YFe4Cu3O12 (Im-3), spins up-up-down-down / HSE03 / net spin moment: 0.00 μB per atom